Computed values

[RPBE//rev-vdW-DF2] the reaction RuH(PF3)4* → RuH(PF3)3* + PF3* on Al/Ru-terminated RuAl(110) (remark: a lower path, on which other bonds change too, may exist): reaction barrier measured from the adsorbed reactant = 0.24 eV
[optB88-vdW//rev-vdW-DF2] the reaction Al(CH3CH(CH2)CH3)2* → Al(CH3CH(CH2)CH3)* + CH3CH(CH2)CH3* on Al-terminated NiAl(100) (remark: the same calculation in rev-vdW-DF2 missed its lab check; the saddle has no imaginary mode on a rigid slab; the barrier may be too low, as DFT didn't follow the whole path): reaction barrier measured from the adsorbed reactant = 0.14 eV
[optB88-vdW//rev-vdW-DF2] reaction Al(CH3)(Cp)* → Al(Cp)* + CH3* on Al-terminated Ni2Al3(10-11) (remark: the same calculation in rev-vdW-DF2 missed its lab check; the barrier may be too low, as DFT didn't follow the whole path): reaction barrier measured from the adsorbed reactant = 0.40 eV
[r2SCAN+rVV10//rev-vdW-DF2] the reaction Zn(C2H5)2* → Zn(C2H5)* + C2H5* on Ir(111) precovered with 4.8 C2H5 per nm², 1.03 nm² cell (remark: the same calculation in rev-vdW-DF2 missed its lab check on clean surfaces' barriers; it may split as it lands): reaction barrier measured from the adsorbed reactant = 0.02 eV
[optB88-vdW//rev-vdW-DF2] surface reaction SiH(CH3)3* → Si(CH3)3* + H* over Mo(110) in the presence of 2.3 adsorbed acac groups per nm², 1.75 nm² cell, acac: acetylacetonate (remark: the same calculation in rev-vdW-DF2 missed its lab check on clean surfaces' barriers; the layer has a lower arrangement that the search missed): reaction barrier measured from the adsorbed reactant = 0.65 eV, transition-state energy referenced to the vapour-phase reactant = 0.06 eV
[RPBE//rev-vdW-DF2] the reaction Si2Cl6* → 2 SiCl3* on Si/Ti-terminated C54-TiSi2(131) (axes a < b < c) (remark: the path may rise further; only an estimate, as no saddle converged; the reactant is unbound in this method, so this means little): reaction barrier measured from the adsorbed reactant = 0.77 eV
[optB88-vdW//rev-vdW-DF2] reaction Ni(iPr-dad)2* → Ni(CH3CH(CH3)NCHCHNC(CH3)CH3)(iPr-dad)* + H* on Ni/Si-terminated NiSi(111) precovered with 1.3 N(CH3)2 per nm², 1.54 nm² cell, iPr-dad: 1,4-diisopropyl-1,4-diazabutadiene (remark: the same calculation in rev-vdW-DF2 missed its lab check on clean surfaces' barriers): reaction barrier measured from the adsorbed reactant = 0.92 eV, TS energy shift, covered minus clean surface, gas-referenced = 0.47 eV
[optB88-vdW//rev-vdW-DF2] the reaction cyclo[CH(O)CHCHCHCHCH]* → CHCHCHCHCHCHO* on Rh(100) (remark: the same calculation in rev-vdW-DF2 missed its lab check): reaction barrier measured from the adsorbed reactant = 0.94 eV
[RPBE//rev-vdW-DF2] AlH(CH3)2* → Al(CH3)2* + H* on Al/Ir-terminated IrAl(110) with 2.9 preadsorbed CH2CHCH2 per nm², simulation cell of 1.02 nm² in the surface plane (remark: an earlier saddle may be higher): reaction barrier measured from the adsorbed reactant = 1.35 eV, reverse activation barrier from the separately adsorbed products = 1.42 eV, transition-state energy referenced to the vapour-phase reactant = -0.34 eV
[rev-vdW-DF2] reaction HCOOH* → HCO* + OH* on Ru(10-15) precovered with 2.2 tmm per nm², 1.35 nm² cell, tmm: trimethylenemethane (remark: this method missed its lab check on clean surfaces' barriers; the layer rearranges into a lower form than its reference; an adsorbed state may be short-lived; the layer has a lower arrangement that the search missed; counts from the reactant's rearranged layer; the search may have missed a lower arrangement of the layer): reaction barrier measured from the adsorbed reactant = 0.56 eV
[optB88-vdW//rev-vdW-DF2] reaction Mo(C6H6)2* → Mo(cyclo[CCHCHCHCHCH])(C6H6)* + H* on Si-terminated tetragonal MoSi2(112) precovered with 19.4 Mo per nm², simulation cell of 1.65 nm² in the surface plane (remark: the same calculation in rev-vdW-DF2 missed its lab check on clean surfaces' barriers; the surface itself rearranges; an adsorbed state may be short-lived; the barrier may be far too high, as the path may not begin at the reactant's lowest pose): reaction barrier measured from the adsorbed reactant = 1.60 eV
[r2SCAN+rVV10//rev-vdW-DF2] the reaction SiH3N(CH3)2* → SiH2N(CH3)2* + H* on Si-terminated CoSi2(111) precovered with 9.0 Cl per nm², 1.12 nm² cell (remark: the same calculation in rev-vdW-DF2 missed its lab check on clean surfaces' barriers; the surface itself rearranges; the layer rearranges into a higher form than its reference, and a lower one may exist; may include a further rebuilding of the surface): reaction barrier measured from the adsorbed reactant = 1.56 eV, transition-state energy referenced to the vapour-phase reactant = 1.14 eV
[rev-vdW-DF2] Co(CH2CHCH2)(CO)3* → Co(CH2CHCH)(CO)3* + H* on Co/Si-terminated CoSi(100) with 5.1 preadsorbed CH3 per nm², simulation cell of 1.56 nm² in the surface plane (remark: this method missed its lab check on clean surfaces' barriers): reaction barrier measured from the adsorbed reactant = 0.61 eV, transition-state energy referenced to the vapour-phase reactant = -0.60 eV, TS energy shift, covered minus clean surface, gas-referenced = 0.85 eV
[rev-vdW-DF2] HfBr4(ads) → HfBr3(ads) + Br(ads) on HfSi(210) (Si termination, b < c < a setting) (remark: this method missed its lab check): reaction barrier measured from the adsorbed reactant = 0.38 eV, transition-state energy referenced to the vapour-phase reactant = -2.42 eV
[RPBE//rev-vdW-DF2] SiH3SiH2SiH2–H bond-breaking step Si3H8* → SiH3SiH2SiH2* + H* on Si-terminated Mo3Si(110) with 3.7 N(CH3)2 nm⁻² preadsorbed, simulation cell of 1.35 nm² in the surface plane (remark: the layer rearranges into a higher form than its reference, and a lower one may exist; an adsorbate has partly split; the search may have missed a lower arrangement of the layer): reaction barrier measured from the adsorbed reactant = 0.32 eV
[rev-vdW-DF2] reaction AlH3(N(CH3)3)* → AlH2(N(CH3)3)* + H* on Al-terminated θ-CuAl2(001) precovered with 1.1 hfac per nm², 1.83 nm² cell, hfac: hexafluoroacetylacetonate (remark: this method missed its lab check on clean surfaces' barriers): reaction barrier measured from the adsorbed reactant = 0.39 eV, transition-state energy referenced to the vapour-phase reactant = -1.55 eV
[optB88-vdW//rev-vdW-DF2] surface step SiCl3* → SiCl2* + Cl* on the Ni termination of δ-Ni2Si(100) (cell axes b < a < c) covered beforehand with 5.7 SiCl per nm², simulation cell of 1.05 nm² in the surface plane (remark: the same calculation in rev-vdW-DF2 missed its lab check on clean surfaces' barriers; the layer rearranges into a higher form than its reference, and a lower one may exist): reaction barrier measured from the adsorbed reactant = 0.09 eV, reverse activation barrier from the separately adsorbed products = 0.72 eV, TS energy shift, covered minus clean surface, gas-referenced = 0.99 eV
[optB88-vdW//rev-vdW-DF2] reaction Sc(Me-amd)Cp2* → Sc(CH3NC(CH3)NCH2)Cp2* + H* on Al/Sc-terminated Al3Sc(111) precovered with 10.3 Sc per nm², 2.03 nm² cell, Me-amd: N,N'-dimethylacetamidinate (remark: the same calculation in rev-vdW-DF2 missed its lab check on clean surfaces' barriers; the program warned about an electronic state; an adsorbate's ring lies on the surface, and has nearly left its metal; an adsorbed state may be short-lived; it may split as it lands; further bonds break past the saddle): reaction barrier measured from the adsorbed reactant = 0.18 eV
[rev-vdW-DF2] surface reaction CH2C(C)O* → CH2CC* + O* over η2-CuAl(001) (Al/Cu termination, b < c < a setting) (remark: this method missed its lab check; the surface itself rearranges): reaction barrier measured from the adsorbed reactant = 1.23 eV
[RPBE//rev-vdW-DF2] reaction NiCp(NO)* → Ni(cyclo[CCHCHCHCH])(NO)* + H* on Si-terminated NiSi2(111) precovered with 5.2 I per nm², simulation cell of 1.15 nm² in the surface plane (remark: an adsorbed state may be short-lived; the reactant is unbound in this method, so this means little): reaction barrier measured from the adsorbed reactant = 1.21 eV
[optB88-vdW//rev-vdW-DF2] dissociation of adsorbed COH into adsorbed CO and adsorbed H on the Si-terminated (021) surface of ZrSi2 (c < a < b setting) (remark: the same calculation in rev-vdW-DF2 missed its lab check): reaction barrier measured from the adsorbed reactant = 0.49 eV
[RPBE//rev-vdW-DF2] TaI* → Ta* + I* on Si-terminated TaSi2(10-12) with 15.7 Si/nm² preadsorbed, simulation cell of 1.53 nm² in the surface plane (remark: the surface itself rearranges; the layer rearranges into a lower form than its reference; counts from the reactant's rearranged layer; the top may be too high, as its layer is in a higher form than the reactant's; the layer is metastable): reaction barrier measured from the adsorbed reactant = 0.83 eV
[optB88-vdW//rev-vdW-DF2] reaction Hf(NH2)CpCl* → Hf(NH2)(Cp)* + Cl* on Hf/N-terminated HfN(100) (remark: the same calculation in rev-vdW-DF2 missed its lab check): reaction barrier measured from the adsorbed reactant = 0.43 eV
[optB88-vdW//rev-vdW-DF2] reaction W((CH3)3CN)2(N(CH3)2)2* → W((CH3)3CN)(N(CH3)2)2* + (CH3)3CN* on W(110) (remark: the same calculation in rev-vdW-DF2 missed its lab check): reaction barrier measured from the adsorbed reactant = 0.50 eV, transition-state energy referenced to the vapour-phase reactant = -4.12 eV